With DD-PBE0 on HSE06 geometries, we obtain for a complex of Cl substituting for O and C substituting for O (ClO–CO) in monoclinic ZrO2 (charge -2, spin 1/2, on the O site with 4 Zr at a mean 2.21 Å and the O site with 3 Zr at a mean 2.09 Å, about C1 symmetry, nucleus: Zr with 7 O at 2.06 to 2.28 Å, 3.11 Å from the atom with the most spin) (remark: not checked against measurements; the sign means little, as η is near 1) a quadrupolar coupling constant of ⁹¹Zr of 7.31 MHz.